At the PET-OMAD-S (machine-learned potential) level, AgIn2F7 [R-3m] (-0.75% uniaxial strain along [0001]) shows an E<sub>strain</sub> of 0.265 meV atom⁻¹ and a uniaxial stress (tension positive) of -0.859 GPa. At the SOGGA level, stannite copper cadmium tin selenide [#121] (+6.75% shear strain between [100] and [001]) shows an E<sub>strain</sub> of 9.723 meV atom⁻¹ and a shear component of the stress tensor of 1.954 GPa. At the r2SCAN+D3(BJ) level, ZrTeS<sub>2</sub> [#6] (+1% biaxial strain in the (001) plane) shows an E<sub>strain</sub> of 1.413 meV atom⁻¹ and an average in-plane stress (σ<sub>xx</sub> + σ<sub>yy</sub>)/2 (tensile > 0) of 0.982 GPa. At the SevenNet-l3i5 (machine-learned potential) level, Zr2Mo2CrC5 [R3m] (-2% uniaxial strain along [0001]) shows an E<sub>strain</sub> of 3.680 meV atom⁻¹ and a uniaxial stress (tension positive) of -5.277 GPa. At the rigid-ion Morse (force field) level, K2NiF4-type calcium orthogermanate (+0.75% biaxial strain in the (001) plane) shows an E<sub>strain</sub> of 1.022 meV atom⁻¹ and an average in-plane stress (σ<sub>xx</sub> + σ<sub>yy</sub>)/2 (tensile > 0) of 1.826 GPa. According to DFT (r2SCAN), GeSi2 [P-3m1] (-1.2% biaxial strain in the (0001) plane) has an E<sub>strain</sub> of 4.646 meV atom⁻¹ and an average in-plane stress (σ<sub>xx</sub> + σ<sub>yy</sub>)/2 (tensile > 0) of -2.892 GPa. According to DFT (r2SCAN), Mg<sub>6</sub>FeGe<sub>2</sub> [#189] (-3% biaxial strain in the (11-20) plane) (remark: doubtful: the cells may be in different spin or electronic states, so their differences needn't come from the stated change) has an E<sub>strain</sub> of 13.39 meV atom⁻¹. At the r2SCAN+D3(BJ) level, HgI [I4/mmm] (-3% biaxial strain in the (001) plane, other dimensions held) shows an E<sub>strain</sub> of 7.170 meV atom⁻¹ and an average in-plane stress (σ<sub>xx</sub> + σ<sub>yy</sub>)/2 (tensile > 0) of -1.156 GPa. At the optB86b-vdW level, BaSrCo4P8 [P4/mmm] (+3% biaxial strain in the (001) plane, other dimensions held) (remark: doubtful) shows an E<sub>strain</sub> of 22.33 meV atom⁻¹. According to SevenNet-0 (machine-learned potential), Ca<sub>4</sub>H<sub>6</sub>BrCl [#12] (+3% uniaxial strain along [010], other dimensions held) has an E<sub>strain</sub> of 2.904 meV atom⁻¹ and a uniaxial stress (tension positive) of 1.991 GPa. According to DFT (PBEsol), Pt<sub>2</sub>RhFe<sub>5</sub> [#139] (+2% biaxial strain in the (001) plane, other dimensions held) (remark: doubtful) has an E<sub>strain</sub> of 11.74 meV atom⁻¹. According to PET-OMat-S (machine-learned potential), Pt<sub>3</sub>Co<sub>3</sub>ReMn<sub>2</sub>V<sub>3</sub> [#2] (+0.75% biaxial strain in the (100) plane) has an E<sub>strain</sub> of 1.486 meV atom⁻¹ and an average in-plane stress (σ<sub>xx</sub> + σ<sub>yy</sub>)/2 (tensile > 0) of 2.467 GPa. According to DFT (r2SCAN), ZnAuAgSiS<sub>4</sub> [#82] (+1% biaxial strain in the (001) plane) has an E<sub>strain</sub> of 0.875 meV atom⁻¹ and an average in-plane stress (σ<sub>xx</sub> + σ<sub>yy</sub>)/2 (tensile > 0) of 0.694 GPa. At the DFT (r2SCAN) level, AlGa<sub>3</sub>PAs<sub>3</sub> [#25] (+1.5% uniaxial strain along [100]) shows an E<sub>strain</sub> of 1.836 meV atom⁻¹ and a uniaxial stress (tension positive) of 1.812 GPa. At the PET-OMAD-S (machine-learned potential) level, PbS [Amm2] (+0.5% biaxial strain in the (001) plane) (remark: doubtful: it relaxed to a cell whose proportions differ from the given one's by over 8%) shows an E<sub>strain</sub> of 0.124 meV atom⁻¹ and an average in-plane stress (σ<sub>xx</sub> + σ<sub>yy</sub>)/2 (tensile > 0) of 0.135 GPa. At the Stillinger-Weber (force field) level, cubic gallium nitride (+0.8% uniaxial strain along [110]) shows an E<sub>strain</sub> of 0.644 meV atom⁻¹ and a uniaxial stress (tension positive) of 2.331 GPa. According to hybrid DFT (HSE06), In<sub>3</sub>AuCo<sub>2</sub>Ni<sub>4</sub> [#6] (+1.5% biaxial strain in the (001) plane) (remark: doubtful) has an E<sub>strain</sub> of 3.014 meV atom⁻¹ and an average in-plane stress (σ<sub>xx</sub> + σ<sub>yy</sub>)/2 (tensile > 0) of 1.945 GPa. At the rigid-ion Morse (force field) level, rock-salt zinc oxide [#225] (-1.5% uniaxial strain along [001]) shows an E<sub>strain</sub> of 1.792 meV atom⁻¹ and a uniaxial stress (tension positive) of -4.381 GPa. According to DFT (r2SCAN), tetragonal platinum(II) sulfide (+0.75% biaxial strain in the (001) plane) has an E<sub>strain</sub> of 1.078 meV atom⁻¹ and an average in-plane stress (σ<sub>xx</sub> + σ<sub>yy</sub>)/2 (tensile > 0) of 1.279 GPa. At the DFT (PBEsol) level, IrLi<sub>2</sub>AgH<sub>6</sub> [#164] (+1% biaxial strain in the (0001) plane) shows an E<sub>strain</sub> of 0.387 meV atom⁻¹ and an average in-plane stress (σ<sub>xx</sub> + σ<sub>yy</sub>)/2 (tensile > 0) of 0.734 GPa. According to PET-OMat-S (machine-learned potential), FePd6Ni2 [Fmmm] (-1.2% biaxial strain in the (001) plane) has an E<sub>strain</sub> of 2.409 meV atom⁻¹ and an average in-plane stress (σ<sub>xx</sub> + σ<sub>yy</sub>)/2 (tensile > 0) of -2.417 GPa. According to PET-MAD-S 1.6 (machine-learned potential), Hg<sub>4</sub>CdZnS<sub>2</sub>Se<sub>4</sub> [#8] (+4.5% biaxial strain in the (100) plane, other dimensions held) has an E<sub>strain</sub> of 36.41 meV atom⁻¹ and an average in-plane stress (σ<sub>xx</sub> + σ<sub>yy</sub>)/2 (tensile > 0) of 4.328 GPa. At the DFT (r2SCAN) level, PbCl2-type cadmium fluoride (+1% biaxial strain in the (010) plane) shows an E<sub>strain</sub> of 0.922 meV atom⁻¹ and an average in-plane stress (σ<sub>xx</sub> + σ<sub>yy</sub>)/2 (tensile > 0) of 1.557 GPa. According to MACE-MPA-0 (machine-learned potential), Sn3Se4 [C2/m] (-3% biaxial strain in the (001) plane) has an E<sub>strain</sub> of 8.417 meV atom⁻¹ and an average in-plane stress (σ<sub>xx</sub> + σ<sub>yy</sub>)/2 (tensile > 0) of -1.524 GPa.